Simulation summary

We ran GGA-PBEsol on AsCaNi2Si in I4mm and found that its E_f is -0.7 eV atom⁻¹.

We ran LDA on Cs2P2Si in Ibam (remark: doubtful: it includes the strain energy of another functional's geometry) and found that its E_f is -0.5 eV atom⁻¹.

We ran GGA-PBEsol on LaCuBi2 in P4/nmm and found that its E_f is -0.6 eV atom⁻¹.

When Bi2Cr3 in R-3m is calculated with GGA-PBEsol, the E_f is 0.4 eV atom⁻¹.

When Co4NbV3 in I4/mmm is calculated with RPA@r2SCAN, the E_f is 0.0 eV atom⁻¹.

We ran vdW-DF-C09 on LaRbS2 in R3m and found that its E_f is -2.1 eV atom⁻¹.

We ran HSE on Ga2Al2N3As in Cm and found that its E_f is -0.5 eV atom⁻¹.

When LiLu2O6Ta in P21/c is calculated with MACE-MPA-0 (machine-learned potential), the E_f is -3.4 eV atom⁻¹.

When BaTiN2 in P4/nmm is calculated with PBEsol+SOC (remark: doubtful: it includes the strain energy of another functional's geometry), the E_f is -1.5 eV atom⁻¹.

We ran PET-OMat-S (machine-learned potential) on CuLa3N3 in P4/mmm and found that its E_f is -1.2 eV atom⁻¹.

We ran r2SCAN+SOC on F8Li5Lu in I-4m2 and found that its E_f is -3.5 eV atom⁻¹.

When HS2Ta in R3m is calculated with r2SCAN+D3(BJ), the E_f is -1.1 eV atom⁻¹.

When NTaTi3 in Pm-3m is calculated with GGA-PBEsol, the E_f is -0.8 eV atom⁻¹.

When Li5HBr3F in Cm is calculated with r²SCAN, the E_f is -1.7 eV atom⁻¹.

We ran r²SCAN on Hg6SSe2Te3 in P3m1 and found that its E_f is -0.2 eV atom⁻¹.

When Cd6S4TeSe in Cm is calculated with PET-OMAD-S (machine-learned potential), the E_f is -0.6 eV atom⁻¹.

When AsKLiRb in F-43m is calculated with WC, the E_f is -0.1 eV atom⁻¹.

When K2ThSnSe2S2 in P2/m is calculated with rev-vdW-DF2, the E_f is -1.4 eV atom⁻¹.

When AgAsCa2 in Fm-3m is calculated with MS2, the E_f is -0.7 eV atom⁻¹.

When GaLaSiY in F-43m is calculated with HSE, the E_f is -0.5 eV atom⁻¹.

Experiment gives WN (δ, WC-type, P-6m2) a formation enthalpy of -24.5 kJ/mol (298 K). When WN in P63mc is calculated with SG4, the E_f is -0.3 eV atom⁻¹.

We ran r²SCAN on N3Nb2Ta in P4/mmm and found that its E_f is -0.8 eV atom⁻¹.

We ran GGA-PBEsol on Ba2OS3Sn in Immm and found that its E_f is -1.7 eV atom⁻¹.

When fluorite-type PtSn2 in Fm-3m is calculated with r²SCAN, the E_f is -0.4 eV atom⁻¹.

We ran rVV10 on Ag2N2C2SO in Pm and found that its E_f is 0.0 eV atom⁻¹.

We ran GGA-PBEsol on GaInP2 in R-3m and found that its E_f is -0.2 eV atom⁻¹.

When NbRh2 in Cmmm is calculated with r²SCAN, the E_f is -0.6 eV atom⁻¹.

We ran rVV10 on TlInCd2F4Cl2 in I4mm and found that its E_f is -1.8 eV atom⁻¹.

When CuNaS in P4/nmm is calculated with GGA-PBEsol, the E_f is -0.7 eV atom⁻¹.

We ran GGA-PBEsol on S3TeTl2Y2 in Cm and found that its E_f is -1.4 eV atom⁻¹.

We ran HSE on TaSi4C3Ge2 in Cm and found that its E_f is 0.3 eV atom⁻¹.

We ran PBEsol+D3(BJ) on Mg3Zn2O5 in R-3m (remark: doubtful: it includes the strain energy of another functional's geometry) and found that its E_f is -2.3 eV atom⁻¹.